- ferroelectric lithium niobate in R3c, rhombohedral, Si<sub>Li</sub> center, 1 in 8: mBEEF (remark: doubtful: it includes the strain energy of another functional's geometry) energy of substitution 3.20 eV
- reidite (zirconium silicate), Re<sub>Zr</sub> center, 1 in 8: r²SCAN energy of substitution 9.77 eV
- In<sub>5</sub>AlAs<sub>4</sub>Sb<sub>2</sub> in P1, triclinic, Sn<sub>Sb</sub> center (next to 1 Al and 3 In), 1 in 4: GGA-PBEsol energy of substitution 0.74 eV
- Ti<sub>2</sub>TeSe<sub>6</sub>, vanadium-for-tellurium substitution in a sheet, 1 in 5: HSE (remark: doubtful: it includes the strain energy of another functional's geometry) energy of substitution -2.81 eV
- Pd<sub>2</sub>Sb in Cc, monoclinic, Bi<sub>Sb</sub> center (9-fold site), 1 in 12: BEEF-vdW (remark: doubtful: it includes the strain energy of another functional's geometry) energy of substitution 0.72 eV
- TaMoN in P4/nmm, Se substituting for N, 1 in 8: r²SCAN energy of substitution 5.38 eV
- Al<sub>5</sub>BN<sub>3</sub>As<sub>3</sub> in P3m1, trigonal, C<sub>N</sub> center (site 1 of 3), 1 in 12: r2SCAN+rVV10 (remark: doubtful) energy of substitution 1.24 eV
- Ti<sub>2</sub>Ni<sub>3</sub>CuAl<sub>2</sub> in P3m1, trigonal, Pd<sub>Ni</sub> center (next to 3 Al, 1 Cu, 3 Ni and 4 Ti), 1 in 12: PET-OMat-S (machine-learned potential) energy of substitution -0.13 eV
- ordered In<sub>0.75</sub>Al<sub>0.25</sub>As<sub>0.25</sub>Sb<sub>0.75</sub> in Pmm2, orthorhombic, Cd<sub>Al</sub> center, 1 in 4: SevenNet-l3i5 (machine-learned potential) energy of substitution 0.12 eV
- platinum ditelluride (PtTe<sub>2</sub>) in P-3m1, trigonal, Re<sub>Pt</sub> center, 1 in 9: PET-OMAD-S (machine-learned potential) energy of substitution 2.24 eV
- Zr<sub>4</sub>NbC<sub>4</sub> in I4/m, tetragonal, Ti<sub>Zr</sub> center, 1 in 16: MACE-MPA-0 (machine-learned potential) energy of substitution 0.34 eV
- ordered MoSe<sub>0.75</sub>Te<sub>1.25</sub> in Pm, monoclinic, Br<sub>Se</sub> center (site 1 of 3), 1 in 6: SCAN (remark: doubtful: it includes the strain energy of another functional's geometry) energy of substitution 0.97 eV